C4H7ONICl [P-1] was studied in r2SCAN+rVV10, where its nearest-neighbour bond length d(C–H) equals 1.08 Å, its nearest-neighbour bond length d(C–O) equals 1.26 Å, its nearest-neighbour bond length d(C–N) equals 1.34 Å, its nearest-neighbour bond length d(O–I) equals 2.35 Å and its nearest-neighbour bond length d(I–Cl) equals 2.45 Å.
Within r2SCAN, La2Zn7In [P-4m2] is found to have a product of resistivity and electron mean free path along the least favourable axis of 19.0 ×10⁻¹⁶ Ω m².
CaB2O(OH)6·2H2O [P-1] was studied in r2SCAN+rVV10, where its in-plane electron mass equals 0.56 m_0, its electron density-of-states effective mass equals 0.56 m_0, its Nc at 300 K equals 1e+19 cm^-3, its energy separation to the next conduction band equals 1.90 eV, its hole mass equals 16 m_0 and its in-plane effective mass of holes equals 13 m_0.
C12H8AgN2O4 [P21/c, #14] was studied in r2SCAN+rVV10, where its average Bader charge of Ag equals 0.98 e, its average Bader charge of C equals 0.46 e, its average Bader charge of O equals -1.21 e, its average Bader charge of N equals -1.30 e and its average Bader charge of H equals 0.12 e.
PaSiO4 [I41/amd, #141] was studied in HSE06, where its calculated bandgap energy equals 2.66 eV.
AlSe [R-3m, #166] was studied in HSE06, where its calculated bandgap energy equals 1.83 eV.
V3Pd7 [C2/m] was studied in r2SCAN, where its product of resistivity and electron mean free path along the least favourable axis equals 30.8 ×10⁻¹⁶ Ω m².
SrLa5Te6 [C2/m] was studied in r2SCAN+rVV10, where its D(EF) equals 0.58 per eV per atom.